Computed values

| Crystal | Symmetry | Theory | Electron phonon coupling lambda (carriers by spin, minority) | Transport electron phonon coupling (carriers by spin, minority) |
|---|---|---|---|---|
| Fe₁₃Si₃ | Pm3̄m, No. 221 | GGA-PBEsol | 0.25 | 0.28 |